Simulation summary

## HfZrO4 (hafnium zirconium oxide) (Pc, no. 7), Y_{Zr}-La_{Zr}, polar orthorhombic phase, Hf and Zr in alternate (001) planes, charge 0, atom: O with 1 O at 1.50 Å, 1 Zr at 2.20 Å, 1 Y at 2.32 Å and 1 Hf at 2.38 Å, 2.3 Å from the defect
r²SCAN results
O Bader charge q (ground state): -0.76 e
change in O Bader charge relative to the perfect crystal: 0.56 e